Calculated properties

Formula  Symmetry  System  Functional  Remark  Result
silicon at the coincidence interface joining Mo(110) to a graphene bilayer  -  1.12 nm² per solute atom, 16:22 coincidence of surface unit cells, 6.2° in-plane rotation, strain in graphene of -0.1% and -2.6%  r²SCAN+rVV10  not checked against measurements; an idealized interface, with no sites tried inside the graphene  ΔE_seg (free surface) for a solute moving from a bulk Mo substitutional site onto the Mo fracture surface, negative if bound -1.31 eV
Mo((CH3)3CN)2Cl2 adsorbed on Mo(110) precovered with 6.8 Cl per nm²  -  1.75 nm² cell  r²SCAN+rVV10//rev-vdW-DF2  the same calculation in rev-vdW-DF2 missed its lab check on clean surfaces; a ligand has nearly left the adsorbed molecule; an adsorbed state may be short-lived; it may split as it lands  ΔE_ads relative to the clean surface (positive = weaker adsorption) 3.75 eV
amorphous Ga2O3  -  O atom (bonded to 3 Ga; 2.66 Å from the defect) at interstitial H (charge -1; as a hydroxyl; nearest metals Ga at 2.3 Å, Ga at 2.5 Å, Ga at 2.7 Å, Ga at 2.8 Å and Ga at 3.0 Å)  LAK on r²SCAN geometries  such values missed their lab check; a learned potential made the glass; metals trap two of the electrons; includes a lasting rearrangement of the glass  electric quadrupole coupling constant C_Q of the O-17 nucleus 5.19 MHz
wurtzite Al0.67Sc0.33N carrying Zn on the cation sublattice at 8.33% site occupancy and O on the anion sublattice at 8.33% site occupancy  -  cell relaxed to zero stress, single Al28Sc16Zn4N44O4 SQS, all units switched together via the layered hexagonal phase  r²SCAN+rVV10  not checked against measurements  activation barrier for ferroelectric switching 89.7 meV per formula unit; total energy change on polarization reversal with the dopant configuration frozen 16.5 meV per formula unit
α-cristobalite SiO2(101) surface with 4.9 single silanol groups per nm²  -  band of the C-H stretch of CH2 bonded to two C (the lower in wavenumber of 2 such; one mode per cell) at the reacting site after the step Ru(chd)(CO)3 → Ru(chd)(CO)2* + CO (chd = 1,3-cyclohexadiene), cell covering 1.6 square nanometres  r²SCAN+rVV10  not checked against measurements; the product may have lower forms  integrated IR absorption intensity per cell, polarised along the surface normal 4.6 km/mol
tetragonal O4SiZr  I41/amd  Nb replacing Zr (Nb_Zr)  HSE06  this method missed its lab check on levels  ZPL for capture of a valence-band hole (initial charge state 0) 3.76 eV; E_rel (h⁺ capture at q = 0) 0.94 eV; average phonon energy ⟨ħω⟩ for hole trapping at a defect of charge 0 95 meV; lower bound on the HR factor for hole capture at charge 0 9.9; classical barrier for nonradiative hole capture in charge state 0 2.11 eV; E_em (radiative h⁺ capture, initial charge 0) 2.82 eV
Si2N2O (amorphous, surface groups per nm²: 1.7 NH2, 3.4 OH, 3.4 NH)  -  etch step (*N)(*O)2Si(NH2) + HF(g) → (*O)2SiF(NH2) + *NH (HF breaking the Si-N back bond), Si center, neighbors before reaction O (1.63 Å), O (1.64 Å), N (1.71 Å) and N (1.72 Å), scission of the 1.72 Å bond, 1.18 nm² cell  r²SCAN+rVV10  its edge-sharing tetrahedra may be unusually reactive; one patch of a glass that a learned potential made; one site of one small amorphous model; the surface is metastable, as it has a lower form  shift in the cell's outward dipole moment in the adsorbed-product state, referenced to the surface before the step 0.07 e Å
H-covered Ge(001)-2×1  -  reaction Si3H8(g) + H* → Si2H5* + SiH4(g) (exchange with a surface group; the molecule's Si atom gives one of its own H atoms to the leaving group, and takes the surface's) at a surface Ge atom, cell cross-section 2.56 nm² parallel to the surface  r²SCAN+rVV10  -  lower limit of the transition-state imaginary frequency 124 1/cm
initially bare Nb(110), after adsorbing 13.0 Br per nm²  -  0.92 nm² cell  r²SCAN+rVV10  a rebuilt layer, which a real surface needn't reach; from a provisional projection  arithmetic mean of the Br-Nb ICOHP over added Br atoms bonded to 3 Nb -2.18 eV; average covalent bond order ICOBI between Br and Nb for newly added Br bonded to 3 Nb 0.35
pristine AlN(10-10)  -  ordered monolayer of the phosphonic acid C6H6F9O3P (R-PO(OH)2 → RPO3H* + H*, R = 1H,1H,2H,2H-perfluorohexyl, H* on a surface anion), 1-molecule cell, 2.16 molecules/nm²  rev-vdW-DF2  protons moved, so the layer isn't quite the equation's product  number of tail bonds in the gauche conformation 0 per cell; mean count of surface attachment bonds 2 per molecule; mean d(O_mol–Al_surf) 1.77 Å
cation-substituted wurtzite AlN with 25 Mg and 25 Hf atoms per 100 cation sites and the dopants filling whole columns normal to the basal plane  -  zero stress, Al24Mg12Hf12N48 supercell, lowest-energy unconstrained polarization switching path found for 48 formula units  HSE06 on r²SCAN+rVV10 geometries  not checked against measurements  activation barrier for ferroelectric switching 44.5 meV per formula unit
diamond (C)  -  Mg–Sn defect pair (Mg_C–Sn_C), charge +2, spin 1, about C3v symmetry, nucleus: Mg with 9 C at 1.82 to 2.05 Å and 1 Sn at 2.25 Å, part of the defect, 3.73 Å from the atom with the most spin  HSE06  probably depends on the cell's size; the isotropic part lacks core polarization  smallest-magnitude principal value of the ²⁵Mg hyperfine tensor 1.12 MHz; intermediate-magnitude principal value of the ²⁵Mg hyperfine tensor 1.12 MHz; ²⁵Mg principal hyperfine coupling constant of largest magnitude 2.79 MHz
gas-phase dissociative ionization e⁻ + MoO2(NH2)(iPr-amd) → MoO2(iPr-amd)⁺ + NH2 + 2 e⁻  -  iPr-amd: N,N'-diisopropylacetamidinato  r²SCAN-D4//ωB97X-D3(BJ)  not checked against measurements  0 K thermochemical threshold energy 9.70 eV
C_i near the Al2O3/4H-SiC(0001) interface  -  0.6 Å from interface 2 on the amorphous Al2O3 side, C face (000-1) of 4H-SiC, q = +2: 1 C + 1 O bonds, q = -4: 1 Al + 1 C + 1 O bonds  HSE06  one site in one model; a metastable level; includes a wider rearrangement of the stack; not converged with the cell's size; this method missed its lab check  Fermi level above the amorphous Al2O3 VBM at which charge states -3 and -4 have equal formation energy 3.88 eV; E_C − E_t (-3/-4, a-Al2O3) 1.56 eV
amorphous In-Ga-O with In:Ga = 1:1  -  O atom (neighbours Ga at 2.00 Å (which has 4 O), In at 2.15 Å (5 O), In at 2.24 Å (6 O), In at 2.39 Å (6 O); 2.19 Å from the defect) at an O vacancy (charge +2; the missing O was bonded to 1 In and 3 Ga; nearest metals Ga at 2.2 Å, Ga at 2.3 Å, Ga at 2.3 Å, In at 2.7 Å and Ga at 3.0 Å), smeared by 1 eV, energy axis anchored to the peak position measured for ZnO  r²SCAN with a full core hole  not checked against measurements; a learned potential made the glass  O K-edge absorption cross section at the 1st of 3 peaks 1.46 Mb; O K-edge XAS peak cross-section (peak 2 of 3) 0.51 Mb; O K-edge XANES intensity at the top of peak 3 of 3 (as a cross section) 0.77 Mb
cubic BN  -  antisite N on the B sublattice (N_B), net spin moment: 1 μB for charge +1, 0 μB for charge 0  r²SCAN  such values missed their lab check  Franck–Condon shift d_FC in charge state +1, from the geometry of charge state 0 0.94 eV; Huang–Rhys factor for lattice relaxation after the charge-state change 0 → +1, evaluated in charge state +1 9.7; effective phonon frequency ħΩ for charge state +1 in the +1/0 configuration coordinate diagram 90 meV; Franck–Condon shift d_FC in charge state 0, from the geometry of charge state +1 0.89 eV; Huang–Rhys factor for lattice relaxation after the charge-state change +1 → 0, evaluated in charge state 0 11; effective phonon frequency ħΩ for charge state 0 in the +1/0 configuration coordinate diagram 77 meV